DFT results

Q: What does r2SCAN+U+rVV10 and HSE06 give for C4H6Mn2O6 [P21/c]?
A: The static dielectric constant κ is 6.0.

Task: estimate the r2SCAN meta-GGA result for Ca2Sn [Pnma].
Answer: static dielectric constant κ 24.3

Q: What does r2SCAN+U and HSE06 give for HfVF6 [Fm-3m] (remark: has imaginary modes)?
A: The static dielectric constant κ is 4.3.

Q: What does r2SCAN and r2SCAN+rVV10 give for CdI2-type hafnium disulfide?
A: The static dielectric constant κ is 25.2.
In the lab, HfS2 (P-3m1) shows a static permittivity of 23.1 (CdI2 type, in the basal plane, 298 K, from oscillator fit to reflectance, infrared reflectance).

Task: estimate the r2SCAN meta-GGA result for AlN [R3m].
Answer: static dielectric constant κ 8.1
As measured, AlN (P63mc) has a static permittivity of 9.1 (zero frequency).

Task: estimate the r2SCAN and r2SCAN+rVV10 result for As2O3 (arsenic trioxide) [P21].
Answer: static dielectric constant κ 7.1
Experiment gives As2O3 (senarmontite type, Fd-3m) a static permittivity of 3.3.

Q: What does r2SCAN and r2SCAN+rVV10 give for Ba2ZnP2 [Ibam]?
A: The static dielectric constant κ is 20.2.

Q: What does r2SCAN meta-GGA give for YCu2ScO2Se2 [P4mm]?
A: The static dielectric constant κ is 28.4.

Task: estimate the r2SCAN and r2SCAN+rVV10 result for CsCuO [Cmcm].
Answer: static dielectric constant κ 8.9

Q: What does PBEsol+U give for triclinic europium borate?
A: The static dielectric constant κ is 12.7.

Q: What does r2SCAN meta-GGA give for Nd2MgTiO6 (neodymium magnesium titanate) [P21/c]?
A: The static dielectric constant κ is 24.0.
When it is measured, the static permittivity is 26 (ceramic, microwave frequency).

Q: What does r2SCAN+U and HSE06 give for Sr3FeO4F [I4/mcm]?
A: The static dielectric constant κ is 24.0.